orthorhombic MoGe2 | r²SCAN (remark: doubtful: it includes the strain energy of another functional's geometry) | E_form: -0.14 eV atom⁻¹